Calculated properties

## Zr3PtRhPdAlIn2 in Pm, No. 6
HSE06 results
enthalpy of formation: -1.0 eV per atom

## Heusler TaNi2Ga
r2SCAN results
enthalpy of formation: -0.4 eV per atom

## Ba2HfSe4 in P21/m, No. 11
MACE-MPA-0+D3(BJ) (machine-learned potential) results
enthalpy of formation: -1.7 eV per atom

## HfWC in P31m, No. 157
LAK results
remark: doubtful: it includes the strain energy of another functional's geometry
enthalpy of formation: -0.4 eV per atom